Computed values

Task: estimate the r2SCAN+rVV10 on rescaled r2SCAN geometries result for N hopping between interstitial positions in platinum dialuminide (PtAl2) (Fm-3m) (remark: not checked against measurements; the lowest interstitial has a host atom off its site, which may take a high barrier to reach; in the undisturbed crystal it would dissolve less, bind to vacancies much more strongly and perhaps move faster).
Answer: activation barrier for 3D migration neglecting zero-point vibrational energy 1.48 eV and Em for 3D diffusion (incl. r2SCAN ZPE) 1.47 eV

Q: What does RPBE on rescaled r2SCAN geometries give for N hopping between interstitial positions in nickel disilicide (NiSi2) (Fm-3m) (remark: not checked against measurements)?
A: The activation barrier for 3D migration neglecting zero-point vibrational energy is 0.28 eV and the Em for 3D diffusion (incl. r2SCAN ZPE) is 0.24 eV.

Q: What does RPBE on rescaled r2SCAN geometries give for He migration by the interstitial mechanism in TiSi2 (Cmcm) (remark: not checked against measurements; reaching this path from the most stable site may cost more)?
A: The activation barrier for 3D migration neglecting zero-point vibrational energy is 1.58 eV and the Em for 3D diffusion (incl. r2SCAN ZPE) is 1.52 eV.

Q: What does r²SCAN give for Cl hopping between interstitial positions in tungsten silicide (WSi2) (I4/mmm) (remark: not checked against measurements)?
A: The activation barrier for 3D migration neglecting zero-point vibrational energy is 1.93 eV and the activation barrier for 3D migration including zero-point vibrational energy is 1.90 eV.

Q: What does r2SCAN+rVV10 on rescaled r2SCAN geometries give for Ar hopping between interstitial positions in hafnium(III) nitride (HfN) (Fm-3m) (in its equilibrium configuration Ar kicks out a host N atom and occupies its site) (remark: not checked against measurements; the small cell strains the interstitial, raising its energy; the small cell strains the saddle, raising its energy)?
A: The activation barrier for 3D migration neglecting zero-point vibrational energy is 2.16 eV and the Em for 3D diffusion (incl. r2SCAN ZPE) is 2.14 eV.

Q: What does r²SCAN give for O hopping between interstitial positions in molybdenum mononitride (MoN) (Pnma) (in its equilibrium configuration O kicks out a host N atom and occupies its site) (remark: not checked against measurements; the lowest interstitial has a host atom off its site, which may take a high barrier to reach; in the undisturbed crystal it would dissolve less, bind to vacancies much more strongly and perhaps move faster; the small cell strains the saddle, raising its energy; one hop wasn't confirmed by a DFT saddle, so a barrier may be higher; a lower path may have been missed; reaching this path from the most stable site may cost more)?
A: The activation barrier for 3D migration neglecting zero-point vibrational energy is 3.18 eV and the activation barrier for 3D migration including zero-point vibrational energy is 3.21 eV.

Q: What does r²SCAN give for S hopping between interstitial positions in zirconium disilicide (ZrSi2) (Cmcm) (in its equilibrium configuration S kicks out a host Si atom and occupies its site) (remark: not checked against measurements)?
A: The activation barrier for 3D migration neglecting zero-point vibrational energy is 2.27 eV and the activation barrier for 3D migration including zero-point vibrational energy is 2.28 eV.

Task: estimate the r2SCAN+rVV10 on rescaled r2SCAN geometries result for S hopping between interstitial positions in titanium (Ti) (P6_3/mmc) (remark: not checked against measurements).
Answer: activation barrier for 3D migration neglecting zero-point vibrational energy 1.54 eV and Em for 3D diffusion (incl. r2SCAN ZPE) 1.52 eV

Task: estimate the r²SCAN result for O hopping between interstitial positions in ditantalum carbide (Ta2C) (P-3m1) (remark: not checked against measurements).
Answer: activation barrier for 3D migration neglecting zero-point vibrational energy 4.75 eV and activation barrier for 3D migration including zero-point vibrational energy 4.69 eV

Q: What does RPBE on rescaled r2SCAN geometries give for S hopping between interstitial positions in pentatitanium trisilicide (Ti5Si3) (P6_3/mcm) (remark: not checked against measurements; a lower path may have been missed)?
A: The activation barrier for 3D migration neglecting zero-point vibrational energy is 5.76 eV and the Em for 3D diffusion (incl. r2SCAN ZPE) is 5.74 eV.

Task: estimate the PBEsol on rescaled r2SCAN geometries result for S migration by the interstitial mechanism in WN (Pm-3m) (at rest S takes a site of N and pushes that atom out) (remark: not checked against measurements; the lowest interstitial has a host atom off its site, which may take a high barrier to reach; in the undisturbed crystal it would dissolve less, bind to vacancies more strongly and perhaps move faster; a lower path may have been missed).
Answer: activation barrier for 3D migration neglecting zero-point vibrational energy 4.18 eV and Em for 3D diffusion (incl. r2SCAN ZPE) 4.16 eV

Q: What does RPBE on rescaled r2SCAN geometries give for He hopping between interstitial positions in platinum (Pt) (Fm-3m) (remark: not checked against measurements; run without spin, though r2SCAN would give the crystal moments; in at least one functional the barrier is too small to resolve)?
A: The activation barrier for 3D migration neglecting zero-point vibrational energy is 0.01 eV and the Em for 3D diffusion (incl. r2SCAN ZPE) is -0.02 eV.

Q: What does PBEsol on rescaled r2SCAN geometries give for H hopping between interstitial positions in moly disilicide (MoSi2) (I4/mmm) (remark: not checked against measurements)?
A: The activation barrier for 3D migration neglecting zero-point vibrational energy is 0.83 eV and the Em for 3D diffusion (incl. r2SCAN ZPE) is 0.79 eV.

Task: estimate the PBEsol on rescaled r2SCAN geometries result for C migration by the interstitial mechanism in MoP (P-6m2) (remark: not checked against measurements).
Answer: activation barrier for 3D migration neglecting zero-point vibrational energy 1.95 eV and Em for 3D diffusion (incl. r2SCAN ZPE) 1.95 eV

Q: What does RPBE on rescaled r2SCAN geometries give for Br hopping between interstitial positions in titanium trialuminide (TiAl3) (I4/mmm) (in its equilibrium configuration Br kicks out a host Al atom and occupies its site) (remark: not checked against measurements)?
A: The activation barrier for 3D migration neglecting zero-point vibrational energy is 1.20 eV and the Em for 3D diffusion (incl. r2SCAN ZPE) is 1.20 eV.

Q: What does r²SCAN give for He hopping between interstitial positions in cobalt disilicide (CoSi2) (Fm-3m) (along the migration path, He displaces a host Co atom and occupies its site) (remark: not checked against measurements)?
A: The activation barrier for 3D migration neglecting zero-point vibrational energy is 2.46 eV and the activation barrier for 3D migration including zero-point vibrational energy is 2.44 eV.